DFT results

At the LAK on r2SCAN geometries level, an O atom (bonded to 1 In, 1 Ga and 1 Zn; 3.36 Å from the defect) at an O vacancy with one H 2.0 Å away (charge -1; as H on metal; the missing O was bonded to 3 In and 1 Ga; the metals nearest to the vacant site are Ga at 1.8 Å, In at 1.8 Å, In at 2.2 Å, In at 2.4 Å and Ga at 3.8 Å) in amorphous In-Ga-Zn oxide (In:Ga:Zn = 3:2:1) (remark: such values missed their lab check; a learned potential made the glass; it may ionize in a larger cell; metals trap two of the electrons, and in HSE06 such forms are almost never as stable as charge +1) shows a quadrupole coupling C_Q of ¹⁷O of 3.47 MHz.